First-principles data

Cs₄BeAs₂ (R3̄m, No. 166) was studied in mBEEF, where its formation energy from the elements equals -0.52 eV atom⁻¹.

BaPbIn₄O₈ (Pm, No. 6) was studied in PBEsol, where its formation energy from the elements equals -1.61 eV atom⁻¹.

Ti₃CoBi (P2₁/m, No. 11) was studied in LDA (remark: doubtful: it includes the strain energy of another functional's geometry), where its formation energy from the elements equals -0.25 eV atom⁻¹.

Hf₂Al₂C (R3̄m, No. 166) was studied in PBEsol, where its formation energy from the elements equals -0.47 eV atom⁻¹.

Sc₃Ir₂Ag₃ (P6̄2m, No. 189) was studied in r2SCAN+SOC, where its formation energy from the elements equals -0.57 eV atom⁻¹.

Zr₆RuTeSe (P6̄, No. 174) was studied in LDA (remark: doubtful: it includes the strain energy of another functional's geometry), where its formation energy from the elements equals -0.70 eV atom⁻¹.

NbPtCu₄ (F4̄3m, No. 216) was studied in HSE06 (remark: doubtful: it includes the strain energy of another functional's geometry), where its formation energy from the elements equals -0.16 eV atom⁻¹.

Within MS-B86bl, CeCuO₃ (R3̄c, No. 167) (remark: doubtful: it includes the strain energy of another functional's geometry) is found to have a formation energy from the elements of -1.97 eV atom⁻¹.

Within TPSS, ScZrTaO₆ (P3̄1c, No. 163) is found to have a formation energy from the elements of -3.20 eV atom⁻¹.

K₂CAs₂ (I4/mmm, No. 139) was studied in PET-MAD-S 1.6 (machine-learned potential), where its formation energy from the elements equals 0.02 eV atom⁻¹.

Within MACE-MPA-0 (machine-learned potential), Ta₂Cr₃Fe (R3̄m, No. 166) is found to have a formation energy from the elements of -0.12 eV atom⁻¹.

Within PET-OMat-S (machine-learned potential), Ba3MoN3 (Cmcm) is found to have a formation energy from the elements of -0.70 eV atom⁻¹.

MoWCoAl6 (P2) was studied in vdW-DF2 (remark: doubtful: it includes the strain energy of another functional's geometry), where its formation energy from the elements equals -0.19 eV atom⁻¹.

Within SevenNet-l3i5+D3(BJ) (machine-learned potential), In₄GaN₅ (I4̄, No. 82) is found to have a formation energy from the elements of -0.13 eV atom⁻¹.

Ti7W6O30 (P3) was studied in LDA, where its formation energy from the elements equals -2.90 eV atom⁻¹.

Ge2Zn2SeTe3 (P3m1) was studied in rev-vdW-DF2, where its formation energy from the elements equals -0.11 eV atom⁻¹.

Within PBEsol, VCrFe (P4/nmm, No. 129) is found to have a formation energy from the elements of -0.11 eV atom⁻¹.

La₂N₃ (P3̄m1, No. 164) was studied in PET-OMat-S (machine-learned potential), where its formation energy from the elements equals -0.49 eV atom⁻¹.

Hf₂TaW₆ (C2/m, No. 12) was studied in r2SCAN-L (remark: doubtful: it includes the strain energy of another functional's geometry), where its formation energy from the elements equals 0.03 eV atom⁻¹.

Within MACE-MPA-0 (machine-learned potential), Mo₂V₂STe₇ (P3m1, No. 156) (remark: doubtful: it includes the strain energy of another functional's geometry) is found to have a formation energy from the elements of -0.36 eV atom⁻¹.

Within r2SCAN, Ca₂TaTiO₆ (R3, No. 146) is found to have a formation energy from the elements of -3.34 eV atom⁻¹.

Within r2SCAN, CaCoFeGe₂ (I4̄m2, No. 119) (remark: doubtful) is found to have a formation energy from the elements of -0.32 eV atom⁻¹.

Within rVV10, CH₃BrClF (Pnma, No. 62) is found to have a formation energy from the elements of -0.48 eV atom⁻¹.

SrBaSb (I4/mmm, No. 139) was studied in optB88-vdW (remark: doubtful: it includes the strain energy of another functional's geometry), where its formation energy from the elements equals -0.93 eV atom⁻¹.